According to PBEsol barriers and modes in the five-frequency model, Sb in Ag at 192 °C and +1 GPa (remark: positive pressure is hydrostatic tension) has a log10 of the solute diffusion coefficient in cm²/s of -18.01.